Calculated properties

| compound | symmetry | case | theory | remark | result | measured |
|---|---|---|---|---|---|---|
| Ba6IrAgAu2 | R3 | 193Ir Mössbauer spectrum | r2SCAN | - | quadrupole splitting (Ir) -0.09 mm/s; field gradient Vzz (Ir) -0.58 ×10²¹ V/m²; field gradient's asymmetry (Ir) 0.00 | - |
| Mg8Ir2Zn | C2/m, #12 | - | r2SCAN | - | field gradient Vzz (Ir) -7.65 ×10²¹ V/m²; field gradient's asymmetry (Ir) 0.05; quadrupole coupling size (Ir) 151 MHz; highest NQR line (Ir) 75.5 MHz | - |
| Na3LiP2O7 | C2221, #20 | - | r2SCAN | - | largest Pockels coefficient 0.17 pm/V; largest n3r 0.61 pm/V | - |
| K2La(NO3)5·2H2O | Fdd2, #43 | - | r2SCAN | - | rms displacement along one axis at 298 K (K) 0.171 Å; rms displacement along one axis at 298 K (La) 0.121 Å; rms displacement along one axis at 298 K (N) 0.149 Å; rms displacement along one axis at 298 K (H) 0.204 Å; rms displacement along one axis at 298 K (O) 0.174 Å | - |
| WRu2Ir | Ama2, #40 | - | r2SCAN | - | field gradient's asymmetry (W) 0.07; field gradient Vzz (Ir) -8.69 ×10²¹ V/m²; field gradient's asymmetry (Ir) 0.33; quadrupole coupling size (Ir) 171 MHz; highest NQR line (Ir) 87.3 MHz | - |
| NbWMn4 | P-3m1, #164 | - | r2SCAN + spin-orbit coupling | - | orbital moments (spins along [−0.40 −0.81 1], Nb) -0.004 μB; orbital moments (spins along [−0.40 −0.81 1], W) -0.026 μB; orbital moments (spins along [0.50 1 0.24], Nb) 0.004 μB; orbital moments (spins along [0.50 1 0.24], W) -0.012 μB | - |
| kesterite-type copper zinc tin sulphide | - | neutral Sn vacancy (V_Sn), in the tin-rich limit | r2SCAN | ends as Cu on Sn's site beside a vacancy of Cu | defect formation energy 2.34 eV | - |
| a-SbSeS (atomic ratio Sb:Se:S = 11:16:73) | - | - | r2SCAN+rVV10 | - | mean coordination 2.115; formation energy 0.009 eV/atom | - |
| Ba2TmPaS6 | P21/c, #14 | - | r2SCAN+rVV10 | 4f levels left out | formation energy with spin-orbit coupling -2.328 eV/atom | - |
| CoRh2InB | P4/mmm, #123 | - | r2SCAN + spin-orbit coupling | - | magnetic anisotropy constant 0.52 MJ/m³; magnetic anisotropy energy 0.21 meV per magnetic atom | - |
| AlSb | F-43m | - | revTPSS | - | elastic constant C33 80.9 GPa; elastic constant C44 37.9 GPa; elastic constant C66 37.9 GPa | C44 = 40.76 GPa (single crystal, 298 K) |
| Zr4Rh2N | Fd-3m | - | r2SCAN | - | lowest plasmon 12.83 eV | - |